First-principles data

r2SCAN+rVV10 run on Cs4HfTiAs4 in I222 finished: volumetric mass density = 4.65 g/cm3, decomposition energy (negative if stable) = -3 meV atom⁻¹, cohesive energy per atom = 3.54 eV per atom
HSE run on Ti16Ge8O47Se in Pm finished: mean atomic volume = 19.6 Å³/atom
r2SCANh run on Ba₇CuNb₁₆O₄₈ in Pm finished: decomposition energy (negative if stable) = 16 meV atom⁻¹
r²SCAN run on (103) Ni₂CuZn₂Ga surface in P4/mmm, NM calculation finished: electron work function = 4.82 eV
r²SCAN run on SrSnF₆ in R-3 finished: mean atomic volume = 13.2 Å³/atom
r2SCAN+rVV10 run on (111) VTc₂Ga surface in Fm-3m finished: surface energy σ = 3.00 J/m^2
r²SCAN run on Ba₂NbVRe₂O₁₄ in R3 finished: enthalpy of formation = -2.48 eV per atom
HSE run on Cu₂GeTe₃ in Cc finished: calculated bandgap = 0.19 eV
r²SCAN run on Ba₂AlTaO₆ in Fm-3m finished: self-trapping energy for holes = 0.32 eV, hole polaron level depth (ε_pol − E_VBM) = 1.25 eV
GGA-PBEsol run on Sc₂Mo₂AlC₂Cl in P6₃/mmc finished: bulk modulus B = 150 GPa
r²SCAN run on Ba₁₅Sc₁₆Ir₄O₄₅ in C2/m finished: volumetric mass density = 6.26 g/cm3, decomposition energy (negative if stable) = 49 meV atom⁻¹, cohesive energy per atom = 6.28 eV per atom
r2SCAN+U run on orthorhombic BiFeO₃ finished: enthalpy of formation = -1.51 eV per atom
r²SCAN run on LuAl₂₃B₄₈ in P-62m finished: volumetric mass density = 3.53 g/cm3, decomposition energy (negative if stable) = 32 meV atom⁻¹, cohesive energy per atom = 5.41 eV per atom, DOS at EF = 0.11 per eV per atom
r²SCAN run on (10-10) SrTiO₃ surface in R-3c finished: surface energy σ = 1.22 J/m^2
r²SCAN run on (001) Pt₁₀As₃Te₁₇ surface in P-1 (remark: on the As3Te7 side of (001), S next to As, H to Te) finished: r²SCAN barrier height Eb for dissociative chemisorption of gaseous H₂S = 0.18 eV, activation barrier Ea for H₂S(ads) dissociation calculated with the r2SCAN functional = 0.33 eV, H₂S dissociation TS energy (r2SCAN) = 0.18 eV, r2SCAN energy of H₂S fragments coadsorbed on neighboring sites = -0.05 eV
r²SCAN run on CsTiTa₂S₆ in P6₃/mcm finished: volumetric mass density = 4.57 g/cm3, decomposition energy (negative if stable) = 62 meV atom⁻¹, cohesive energy per atom = 5.31 eV per atom, DOS at EF = 0.53 per eV per atom